DFT results

Compound  Space group  Case  Theory  Remark  Result
gaseous RhH2F⁻  -  anion of: fluorodihydridorhodium  ωB97M-V//ωB97X-D3(BJ)  -  ground-state spin multiplicity 2
tetragonal P42/nmc phase of HfO2 with La (6.25% of cation sites) and Ce (3.12% of cation sites), charge-balanced by vacancies on 1.56% of the O sublattice  -  relaxed lattice parameters and positions (zero stress), one Hf29La2CeO63 SQS, no configurational averaging  r2SCAN+rVV10  this method missed its lab check; the tetragonal cell is distorted, and is tetragonal only on average  mean static permittivity (at fixed strain) 28.9; lowest principal static permittivity (at fixed strain) 25.0; middle principal static permittivity (at fixed strain) 26.8; highest principal static permittivity (at fixed strain) 35.1
bare Si(100), with buckled dimers (p(2×2))  -  O atom (bonded to C) of intact adsorbed CO, coverage 0.85 per nm²  r2SCAN on r2SCAN+rVV10 geometries  -  Bader charge of O (ground state) -1.07 e
amorphous In-Ga-Zn oxide (In:Ga:Zn = 1:1:4)  -  O atom (bonded to 4 Zn; 3.19 Å from the defect) at an O vacancy (charge 0; the missing O was bonded to 4 Zn; nearest metals Zn at 1.5 Å, Zn at 1.8 Å, Zn at 1.9 Å, Zn at 2.8 Å and Zn at 3.3 Å)  r²SCAN  not checked against measurements; a learned potential made the glass; with the core hole its sign may differ  initial-state O 1s binding-energy shift (relative to its element's mean in the defect-free film) -0.15 eV; initial-state O 1s binding-energy shift (relative to the same atom without the defect) -0.11 eV
m-Hf0.5Zr0.5O2 (-111) slab in vacuum (P21/c, 4 cation layers)  -  clean surfaces, Hf and Zr occupying alternate lattice planes  r2SCAN+rVV10  not checked against measurements  mean cation Bader charge in cation layer 1 (counted from the surface, mean of both faces) 2.63 e; mean cation Bader charge in cation layer 2 (counted from the surface, mean of both faces) 2.67 e
hydroxylated monoclinic ZrO2(-111) with 4.5 bridging OH/nm²  -  reaction O-Hf(C5H5)(NMe2)2* + H2O → O-Hf(C5H5)(NMe2)(OH)* + HNMe2 (co-reactant's ligand exchange; following O-H* + HfCp(NMe2)3 → O-Hf(C5H5)(NMe2)2* + HNMe2; the grafted Hf is bonded to two O of the surface), 1.33 nm² supercell  rev-vdW-DF2//r2SCAN+rVV10  not checked against measurements  adsorption energy before reaction (negative if bound) -1.09 eV; reaction energy (from the separated reactants to the separated products) -0.46 eV; reaction energy (from the separated reactants to the separated products, at the best site found) -1.51 eV; reaction energy (from the separated reactants to the adsorbed products, before desorption) -1.32 eV; desorption energy of the gaseous product 0.86 eV
gaseous Ni(MeCp)H⁺  -  doublet, cation of: hydrido(methylcyclopentadienyl)nickel  ωB97X-D3(BJ)  -  Hirshfeld charge on the Ni atom 0.43 e; Hirshfeld charge on the methylcyclopentadienyl ligand 0.58 e; Hirshfeld charge on the lone H on the central Ni -0.01 e; Hirshfeld spin population on the Ni atom 0.86; Hirshfeld spin population on the methylcyclopentadienyl ligand 0.16; Hirshfeld spin population on the lone H on the central Ni -0.02
In vacancy (V_In) in an unsupported InSe monolayer  -  -  dielectric-dependent range-separated hybrid r2SCAN  one charge is never the lowest in HSE06 (negative U); such values missed their lab check  transition level above valence band (+1/0) 1.32 eV; transition level below conduction band (+1/0) 1.86 eV; transition level relative to the vacuum level (+1/0) -5.62 eV; transition level above valence band (0/-1) 1.22 eV; transition level below conduction band (0/-1) 1.96 eV; transition level relative to the vacuum level (0/-1) -5.72 eV
gaseous ICl  -  name: iodine monochloride  ωB97M-V//ωB97X-D3(BJ)  not checked against measurements  vertical ionization energy 9.99 eV; adiabatic ionization energy 9.95 eV; vertical electron affinity 1.25 eV; adiabatic electron affinity 2.49 eV; anion vertical detachment energy 3.54 eV
C (carbon)  Fd-3m  substitutional vanadium impurity, q = +1, V relaxed off-site, no electron–phonon scattering, defect density 1e20 cm⁻³  r2SCAN + T-matrix and Boltzmann transport  this method missed its lab check on dopants that give free carriers  reduction of the lattice thermal conductivity at 300 K 76 %; added thermal resistivity at 300 K 1.3 m K/kW
Ru + La system (two neutral atoms in free space)  -  lowest-energy state found, classical scattering from the repulsive branch, as a function of c.m. collision energy  scalar-relativistic r2SCAN  not checked against measurements  momentum-transfer cross section (at 100 eV) 4.93 Å²; momentum-transfer cross section (at 300 eV) 3.39 Å²; momentum-transfer cross section (at 1000 eV) 1.97 Å²; momentum-transfer cross section (at 3000 eV) 1.08 Å²
amorphous Al2O3 with 7.2 OH per nm²  -  Si atom (bonded to 3 Cl and Si, and to O of the surface) of intact adsorbed Si2Cl6, coverage 0.90 per nm²  r2SCAN ΔSCF on r2SCAN+rVV10 geometries  not checked against measurements; one small patch, and a learned potential made the glass; the surface is metastable, as it has a lower form; a bond of the surface opens  core-level Si 2p3/2 binding-energy shift (relative to Si bonded to 3 Cl and Si in gaseous Si2Cl6) -1.28 eV; initial-state part of the Si 2p3/2 shift (relative to Si bonded to 3 Cl and Si in gaseous Si2Cl6) -0.42 eV; final-state (screening) part of the Si 2p3/2 shift (relative to Si bonded to 3 Cl and Si in gaseous Si2Cl6) -0.86 eV